{"formula": "KCaAs", "sg": "P4/nmm", "case": "(001) surface", "xc": "r2SCAN+rVV10", "surface energy γ [J/m^2]": 0.31}
{"formula": "(041)-oriented hafnium pentatelluride surface", "sg": "Cmcm, orthorhombic", "xc": "vdW-DF3-opt2", "surface energy γ [J/m^2]": 0.22}
{"formula": "Mg6Ni", "sg": "P-1", "case": "(-113) surface, no spin", "xc": "r2SCAN", "workfunction [eV]": 3.87}
{"formula": "YNiO3", "sg": "Pnma", "case": "(121) surface", "xc": "r2SCAN", "Ead (intact H2, r2SCAN) [eV]": -0.14}
{"formula": "Tb4Se5", "sg": "I4/m, tetragonal", "xc": "r2SCAN+rVV10", "modulus of elasticity in shear [GPa]": 42, "elastic modulus [GPa]": 106}
{"formula": "TiVSe4", "sg": "P2/m, monoclinic", "xc": "r2SCAN+rVV10", "calculated density [g/cc]": 5.42, "energy above the convex hull of competing phases [meV/atom]": 11, "E_coh [eV atom⁻¹]": 4.51, "density of states at the Fermi level [per eV per atom]": 0.29}
{"formula": "C6H8N4S", "sg": "P21/c, monoclinic", "xc": "r2SCAN+rVV10", "self-trapping energy EST of a hole [eV]": 0.303, "self-trapped hole level depth [eV]": 0.74}
{"formula": "scandia", "sg": "R-3c, rhombohedral", "case": "Sr_Sc center", "xc": "the study of a defect (r2SCAN, along one configuration coordinate)", "defect emission linewidth (FWHM) at T = 300 K [eV]": 0.73, "HR factor of the defect": 18.0}
{"formula": "Cu2ZnGeTe2S2", "sg": "C2", "xc": "r2SCAN", "calculated density [g/cc]": 5.39, "energy above the convex hull of competing phases [meV/atom]": 58, "E_coh [eV atom⁻¹]": 3.31}
{"formula": "Bi3GeSe6", "sg": "Cmc21", "xc": "r2SCAN+rVV10", "magnetic moment per atom [Bohr magnetons per atom]": 0.00}
{"formula": "La4ON2", "sg": "R-3m, rhombohedral", "xc": "r2SCAN+rVV10", "volume [Å^3/atom]": 21.2}
{"formula": "Sn8Ge7MoF48", "sg": "Fmmm, orthorhombic", "xc": "r2SCAN0", "calculated density [g/cc]": 3.52, "energy above the convex hull of competing phases [meV/atom]": 54}
{"formula": "elpasolite Cs2NaScBr6", "sg": "Fm-3m", "xc": "r2SCAN+rVV10", "calculated density [g/cc]": 4.08, "energy above the convex hull of competing phases [meV/atom]": -12, "E_coh [eV atom⁻¹]": 3.61}
{"formula": "(10-10)-oriented Nb3O surface", "sg": "R-3c, rhombohedral", "xc": "r2SCAN", "surface energy γ [J/m^2]": 2.11}
{"formula": "AsTeSe4", "sg": "C2/m", "xc": "r2SCAN+rVV10", "ΔHf [eV atom⁻¹]": 0.01}
{"formula": "Mg3MoO6", "sg": "R3, rhombohedral", "xc": "HSE06", "calculated direct band gap [eV]": 4.02, "calculated band gap with SOC [eV]": 3.82}